Computed values

Q: What does r²SCAN give for V_Sb^{0} in Fe5Sb4 (space group I4/m, No. 87) (27-atom cell)?
A: The mean radial displacement of the defect's first coordination shell (positive outward) is 0.037 Å and the maximum host-atom displacement is 0.270 Å.

Q: What does r²SCAN give for Ta_Zn^{0} in ZnRhIrTa (space group I-4m2, No. 119) (32-atom cell)?
A: The mean radial displacement of the defect's first coordination shell (positive outward) is 0.022 Å and the maximum host-atom displacement is 0.050 Å.

Task: estimate the r²SCAN+D3(BJ) result for Ga_Se^{0} (site 6 of 6) in GaIn7Te2Se6 (space group P3m1, No. 156) (48-atom cell).
Answer: mean radial displacement of the defect's first coordination shell (positive outward) 0.140 Å and maximum host-atom displacement 0.183 Å

Q: What does r²SCAN give for V_Ga^{0} (next to 4 As) in Ga2B4As3Sb3 (space group P3m1, No. 156) (36-atom cell)?
A: The mean radial displacement of the defect's first coordination shell (positive outward) is -0.285 Å and the maximum host-atom displacement is 0.306 Å.

Q: What does r²SCAN give for P_As^{0} (next to 2 Al and 2 Ga) in Al2Ga2P3As (space group P1, No. 1) (32-atom cell)?
A: The mean radial displacement of the defect's first coordination shell (positive outward) is -0.061 Å and the maximum host-atom displacement is 0.067 Å.

Q: What does r²SCAN give for a neutral Sn vacancy (next to 4 Sn) in Sn3Ge7 (space group I-4m2) (30-atom cell)?
A: The mean radial displacement of the defect's first coordination shell (positive outward) is -0.417 Å and the maximum host-atom displacement is 0.512 Å.

Task: estimate the r²SCAN result for Si_Al^{0} in half-Heusler AlLiSi (48-atom cell).
Answer: mean radial displacement of the defect's first coordination shell (positive outward) -0.075 Å and maximum host-atom displacement 0.075 Å

Task: estimate the r²SCAN result for a neutral Ca vacancy (14-fold site) in Ca3Ni2Ga3 (space group P-1) (32-atom cell).
Answer: mean radial displacement of the defect's first coordination shell (positive outward) 0.203 Å and maximum host-atom displacement 0.691 Å

Task: estimate the r²SCAN result for Ge_Cd^{0} in CdNa2GeO4 (space group I-4, No. 82) (40-atom cell).
Answer: mean radial displacement of the defect's first coordination shell (positive outward) -0.001 Å and maximum host-atom displacement 1.045 Å

Q: What does r²SCAN give for Al_Sn^{0} in SnAlSc6 (space group P4/mmm, No. 123) (32-atom cell)?
A: The mean radial displacement of the defect's first coordination shell (positive outward) is -0.047 Å and the maximum host-atom displacement is 0.076 Å.

Q: What does r²SCAN give for V_Si^{0} (site 2 of 3) in Ge5Si3 (space group Pm, No. 6) (32-atom cell)?
A: The mean radial displacement of the defect's first coordination shell (positive outward) is -0.188 Å and the maximum host-atom displacement is 0.293 Å.

Q: What does r²SCAN give for a neutral Pt-on-Ta antisite in TaRuPtPd (space group Pmmm) (32-atom cell)?
A: The mean radial displacement of the defect's first coordination shell (positive outward) is 0.019 Å and the maximum host-atom displacement is 0.044 Å.